First-principles data

r²SCAN gives Al2BiSb2 (P3m1, trigonal) a net magnetic moment μ of 0.0 μB/atom.
r²SCAN predicts that K4ZnGa12P10 (I-43m) has a formation energy per atom of -0.5 eV/atom.